Formula, Space group, Functional, N(E_F) [per eV per atom]
Ru5Zr2MgSi2, "P4/mbm, #127", DFT-r2SCAN, 0.47